Task: estimate the r²SCAN result for Al1 Ga1 Te4 Zn1 (I-4, No. 82).
Answer: heat of formation -0.52 eV per atom

Q: What does r²SCAN give for Mg2 Si2 Th1 (P-3m1, No. 164)?
A: The heat of formation is -0.43 eV per atom.